Computed values

According to r2SCAN meta-GGA, Mg on an interstitial site at the Shockley partial with a 90° angle between Burgers vector and dislocation line in Si (Fd-3m, #227) (Burgers vector 1/6⟨112⟩, line along ⟨110⟩, glide plane (111), core structure: glide set, with the single-period reconstruction, one defect per 15.4 Å of line) has a d_min(Mg–X) in bulk, X = any neighboring atom, charge state +2 of 2.50 Å and a Löwdin partial charge of Mg in the bulk for the +2 charge state of 1.61 e.